Q: What does r2SCAN+SOC give for Si-site Sn (SnSi) (5-fold site) in tetragonal SrPdSi3 (No. 107) (sublattice concentration 1/27)?
A: The density of states within about 0.4 eV of the Fermi level is 0.316 states/eV per atom.

Q: What does PBEsol give for N-site B (BN) (site 3 of 6) in trigonal Zr2TiNb3N6 (No. 156) (sublattice concentration 1/24)?
A: The substitution energy is 2.72 eV.